tetragonal P4mm PbTiO₃ (001) grown on a SrO-terminated SrRuO₃(001) bottom electrode and capped with a Pd(001) top electrode, in short circuit, 17 cation planes thick, ending in TiO2, cubic perovskite SrRuO3 and fcc Pd strained to fit the film, abrupt single-domain model, polarized toward the top interface, at the interface that the polarization points toward by r2SCAN+rVV10 (remark: not checked against measurements) => d_int (last cation plane of the film to first plane of the electrode) 2.05 Å, buckling of the first electrode layer 0.00 Å, areal Bader charge density of the nearer half of the electrode -0.56 e/nm², average Bader charge of the film's outermost O atoms -1.18 e, maximum height of the film's O atoms above its outermost cation plane -0.16 Å
monoclinic HfO2 in P21/c, C on O's site next to Sn on Hf's site, in its lowest form at each charge by DD-r2SCAN (remark: not checked against measurements) => lowest of the three principal elastic dipole components, charge +2, Fermi level pinned to the VBM (positive = lattice dilation) -3.4 eV, intermediate principal double-force moment of the defect (elastic dipole, positive = expansive), charge +2, Fermi level at the top of the valence band 14.9 eV, largest principal value of the elastic dipole tensor in charge state +2 with the Fermi level at the VBM (positive for lattice expansion) 24.0 eV
H interstitial near the Ge(110) interface with GeO₂, 2.4 Å into Ge, measured from interface 2, 2 Ge bonds (q = +1), 1 Ge bonds (q = -1) by HSE (remark: one site in one model; one charge is only metastable; this method missed its lab check; includes rebonding) => vertical CTL (0 → +1) referenced to the Ge VBM 0.24 eV, relaxation energy after the vertical transition from charge 0 to +1 0.51 eV, mass-weighted atomic displacement on charge capture or emission, ΔQ (+1/0) 4.9 amu^½ Å
Al(N(CH3)2)2(Me-amd) adsorbed on Al/Cu-terminated θ-CuAl2(101), Me-amd: N,N'-dimethylacetamidinate by detailed balance with unit sticking on r2SCAN+rVV10//rev-vdW-DF2 (remark: the same calculation in rev-vdW-DF2 missed its lab check on binding energies) => log10(k_des/s⁻¹) at 200 °C -3.4, log10(k_des/s⁻¹) at 300 °C 1.1, log10(k_des/s⁻¹) at 400 °C 4.2
the gas-phase dissociative ionization e⁻ + MoCl5(thf) → MoCl4(thf) + Cl⁺ + 2 e⁻, thf: tetrahydrofuran by B2GP-PLYP-D3(BJ)//ωB97X-D3(BJ) (remark: not checked against measurements) => thermochemical threshold at 0 K 14.87 eV
amorphous SiO₂ with a surface OH density of 4.1 nm⁻², band of the Si-O stretch of OH bonded to Si (mixed with the motion of the slab's own bonds; the lower in wavenumber of 2 such; one mode per cell) at the reacting site before the step O-H* + O-HfI3* → (O)2HfI2* + HI (earlier: HfI4 binds at O-H and loses I as HI), lateral cell size 1.5 nm² by GGA-PBEsol (remark: such values missed their lab check in r2SCAN+rVV10; one small patch, and a learned potential made the glass) => band position (harmonic approximation) 965 cm-1
amorphous oxide with a metal composition of In:Ga:Zn = 2:1:1, O atom (bonded to 1 Ga and 3 Zn; 2.90 Å from the defect) at an O vacancy holding one H (charge -1; as H on metal; the missing O was bonded to 1 In, 1 Ga and 1 Zn; nearest metals Zn at 1.5 Å, Ga at 1.8 Å, In at 2.0 Å, Ga at 2.7 Å and Zn at 3.5 Å) by HSE06 on r2SCAN geometries (remark: such values missed their lab check; a learned potential made the glass; the structure isn't a minimum in HSE06; it may ionize in a larger cell; metals trap two of the electrons, and in HSE06 such forms are almost never as stable as charge +1) => ¹⁷O NMR quadrupolar coupling parameter C_Q 3.10 MHz
the reaction HCOOH* → COOH* + H* on Ir(111) precovered with 1.9 hfac per nm², 1.61 nm² cell, hfac: hexafluoroacetylacetonate by harmonic transition-state theory on optB88-vdW//rev-vdW-DF2 (remark: the same calculation in rev-vdW-DF2 missed its lab check on clean surfaces' barriers; any barrier to entering the layer is left out) => log10 of the probability of reaction per impinging gas molecule at 300 °C, provided the layer does not block it -3.7